bare monoclinic ZrO2(001), ordered monolayer of the sulfonic acid C18H38O3S (R-SO3H → RSO3* + H*, R = octadecyl, H* on a surface anion), 3.73 molecules per nm², 1 per cell; r²SCAN+rVV10 on rev-vdW-DF2 geometries (remark: this kind of calculation missed its lab check; such changes were mostly too negative; the surface may rebuild to a lower form); change in work function on coating (the step in the vacuum level, with no band bending): -0.92 eV